[HSE06 on r²SCAN+rVV10 geometries] polar Pca2₁ ZrO2 with cation-site Sc and anion-site Cl fractions of 3.12% and 1.56% respectively, stress-free, Zr31ScO63Cl SQS supercell, one configuration (remark: not checked against measurements): calculated band gap E_g (counting any defect levels) = 5.46 eV
[HSE06 on r²SCAN+rVV10 geometries] polar orthorhombic (Pca21) HfO2 with La on 6.25% of the cation sites and compensating vacancies on 1.56% of the O sites, Hf30La2O63 SQS supercell, one configuration, matched to the polar phase's (001) plane at +1% biaxial strain, own lowest-energy orientation (remark: not checked against measurements): calculated band gap E_g (counting any defect levels) = 5.07 eV
[HSE06 on r²SCAN+rVV10 geometries] perovskite cell of 8 BaTiO3 units with co-substitution of 1 Ba by Bi and 1 Ti by Sc, single quasirandom supercell with R3m symmetry at zero stress (remark: not checked against measurements): calculated band gap E_g = 4.13 eV
[HSE06 on r²SCAN+rVV10 geometries] layered hexagonal AlN, held flat, with Si substituted on 6.25% of cation sites and 2.08% of cation sites left vacant for charge compensation, epitaxially strained to the (0001) plane of the wurtzite phase at +2% biaxial strain, single Al44Si3N48 SQS (remark: this method missed its lab check): calculated band gap E_g (counting any defect levels) = 4.59 eV
[DFT-r2SCAN] calcium and tin co-doped zinc blende AlN, 12.5 at.% Ca and 12.5 at.% Sn on the cation sublattice, stress-free, Al36Ca6Sn6N48 SQS supercell, one configuration (remark: the same calculation in HSE06 missed its lab check): calculated band gap E_g (counting any defect levels) = 1.88 eV
[HSE06 on r²SCAN+rVV10 geometries] wz-AlN:Li,Si with 4.17% Li and 8.33% Si as percentages of all cation sites, zero stress, single Al42Si4Li2N48 SQS, homogeneous polarization switching via the nonpolar h-BN-like phase: calculated band gap E_g (at the transition state) = 4.48 eV
[optB86b-vdW] a bilayer of WSiGeN4 (N-Ge-N-W-N-Si-N from the bottom) on WSi2N4 in AbBcBbA BaAcAaB stacking, sites lettered from the bottom, anions in capitals, strained to a common lattice (remark: not checked against measurements): calculated band gap E_g = 1.25 eV
[DFT (LDA)] antipolar Pbca-ZrO2 with 12.5% of the host cations replaced by titanium, Zr28Ti4O64 SQS supercell, one configuration, matched to the polar phase's (111) plane at +2% biaxial strain, own lowest-energy orientation (remark: not checked against measurements): calculated band gap E_g (counting any defect levels) = 2.85 eV
[HSE06 on r²SCAN+rVV10 geometries] perovskite CaTiO3 with 1 Bi_Ca and 1 Li_Ca substitutions in 8 formula units, most stable configuration found, stress-free, Pm symmetry (remark: not checked against measurements): calculated band gap E_g = 3.50 eV
[HSE06 on r²SCAN+rVV10 geometries] bilayer of H-WSeTe (Te-W-Se from the bottom) on H-WSeTe (Se-W-Te from the bottom) in AbA CbC stacking, stacking written from the bottom layer up, anion sites capitalized (remark: not checked against measurements): calculated band gap E_g = 1.79 eV
[HSE06 on r²SCAN+rVV10 geometries] wurtzite Zn0.67Mg0.33O with In on 8.33% of the cation sites and compensating vacancies on 4.17% of the cation sites, stress-free, one quasi-random Zn26Mg16In4O48 cell, lowest unconstrained path found for polarization reversal in 48 formula units (remark: the saddle is unconfirmed): calculated band gap E_g (at the transition state) = 3.03 eV
[HSE06 on r²SCAN+rVV10 geometries] cubic rocksalt (B1) ZnS with 50% calcium substitution on the cation sublattice, stress-free, Zn24Ca24S48 SQS supercell, one configuration (remark: this method missed its lab check): calculated band gap E_g (counting any defect levels) = 3.04 eV
[DD-PBE0 on r²SCAN+rVV10 geometries] perovskite-phase SrZrO3 with 2 nitrogen substituted for oxygen and 1 oxygen vacancy for every 8 formula units, most stable configuration found, fully relaxed cell, P1 symmetry (remark: not checked against measurements): calculated band gap E_g = 4.03 eV
[HSE06 on r²SCAN+rVV10 geometries] polar orthorhombic (Pca21) ZrO2 with Ba on 6.25% of the cation sites and compensating vacancies on 3.12% of the O sites, Zr30Ba2O62 SQS supercell, one configuration, matched to the polar phase's (001) plane at -2% biaxial strain, own lowest-energy orientation (remark: not checked against measurements): calculated band gap E_g (counting any defect levels) = 5.27 eV
[HSE06 on r²SCAN+rVV10 geometries] polar orthorhombic HfO2 (space group Pca2_1) with 6.25% of the cations replaced by Mg and 6.25% by W, zero stress, single Hf28Mg2W2O64 SQS, homogeneous polarization switching via Pbcm, O ions crossing the cation planes: calculated band gap E_g (at the transition state) = 3.84 eV
[DFT-PBEsol] B1-phase GaN with Be occupying 16.7% and Zr occupying 16.7% of cation sites, stress-free, Ga32Be8Zr8N48 SQS supercell, one configuration (remark: the same calculation in HSE06 missed its lab check): calculated band gap E_g (counting any defect levels) = 2.07 eV
[HSE06 on r²SCAN+rVV10 geometries] an α-In2Se3-type monolayer of AlGaS2Se (S-Al-Se-Ga-S from the bottom), the polar form is the one with its fourfold metal below, in the reversed form with its fourfold metal above, on the polar form's lattice (remark: not checked against measurements): calculated band gap E_g = 2.15 eV
[DFT-r2SCAN] scandium and chlorine co-doped monoclinic ZrO2 (P21/c) with cation-site and anion-site dopant fractions of 6.25% and 3.12% respectively, stress-free, Zr30Sc2O62Cl2 SQS supercell, one configuration (remark: not checked against measurements): calculated band gap E_g (counting any defect levels) = 4.10 eV
[HSE06 on r²SCAN+rVV10 geometries] GaN in the flat-layer P6_3/mmc-type hexagonal structure (planarity imposed), 16.7% of cation sites occupied by In, epitaxially strained to the (0001) plane of the wurtzite phase at -2% biaxial strain, single Ga40In8N48 SQS (remark: this method missed its lab check): calculated band gap E_g (counting any defect levels) = 2.72 eV
[HSE06 on r²SCAN+rVV10 geometries] polar orthorhombic Pca2_1 phase of ZrO2 with 12.5% of its cations replaced by Al clustered on neighbouring sites and 3.12% of its O sites vacant for charge compensation, uniform P → −P switching, polar ↔ spacer layer conversion, unstressed Zr28Al4O62 cell: calculated band gap E_g (at the transition state) = 5.14 eV
[DFT (LDA)] antipolar Pbca phase of Hf0.5Zr0.5O2 with Zn and W substituted on 3.12% and 3.12% of the cation sites, respectively, stress-free, Hf15Zr15ZnWO64 SQS supercell, one configuration (remark: not checked against measurements): calculated band gap E_g (counting any defect levels) = 2.36 eV
[rev-vdW-DF2 with spin-orbit coupling] bilayer of GaSe-type GaInS2 (S-Ga-In-S from the bottom) on GaSe-type GaInS2 (S-In-Ga-S from the bottom) in AbbA BccB stacking, stacking written from the bottom layer up, anion sites capitalized (remark: not checked against measurements): calculated band gap E_g = 1.43 eV
[HSE06 on r²SCAN+rVV10 geometries] zb-Zn0.67Mg0.33O with 4.17% of the cations replaced by Li and 2.08% of the O sites left vacant for charge compensation, stress-free, Zn30Mg16Li2O47 SQS supercell, one configuration (remark: this method missed its lab check): calculated band gap E_g (counting any defect levels) = 3.01 eV
[DFT-HSE06] tetragonal polymorph of Hf0.75Zr0.25O2 (P42/nmc) with silicon replacing 6.25% of the host cations, stress-free, Hf23Zr7Si2O64 SQS supercell, one configuration (remark: not checked against measurements; the tetragonal cell is distorted, and is tetragonal only on average): calculated band gap E_g (counting any defect levels) = 6.02 eV